Calculated properties

Formula  Space group  System  Theory  Density of states within about 0.2 eV of the Fermi level [states/eV per atom]
orthorhombic Sn<sub>2</sub>LaLi(001) surface  Cmcm, no. 63  d<sub>slab</sub> = 11.3 Å  r2SCAN+SOC  0.437